amorphous In-Zn oxide (In:Zn = 1:2), Zn atom (bonded to 4 O; 3.32 Å from the defect) at an O vacancy (charge +2; the missing O was bonded to 1 In and 3 Zn; nearest metals Zn at 1.8 Å, In at 2.5 Å, Zn at 2.5 Å, Zn at 2.6 Å and In at 3.3 Å) by DFT-r2SCAN (remark: not checked against measurements; a learned potential made the glass; includes a lasting rearrangement of the glass; without the cell's charged background, about 0.2 eV higher per unit of positive charge; with the core hole its sign may differ) => initial-state Zn 1s core-level shift (CLS) from the mean Zn binding energy in the defect-free film 0.08 eV, defect-induced initial-state shift in the Zn 1s binding energy of the same atom 0.01 eV
amorphous gallium-zinc oxide (1:1 Ga:Zn), Zn atom (bonded to 4 O; 3.81 Å from the defect) at an O vacancy (charge +2; the missing O was bonded to 2 Ga and 1 Zn; nearest metals Zn at 1.5 Å, Ga at 2.1 Å, Ga at 2.9 Å, Zn at 3.1 Å and Ga at 3.3 Å) by DFT-r2SCAN (remark: not checked against measurements; a learned potential made the glass; includes a lasting rearrangement of the glass; without the cell's charged background, about 0.2 eV higher per unit of positive charge; with the core hole its sign may differ) => initial-state Zn 1s core-level shift (CLS) from the mean Zn binding energy in the defect-free film 0.66 eV, defect-induced initial-state shift in the Zn 1s binding energy of the same atom 0.24 eV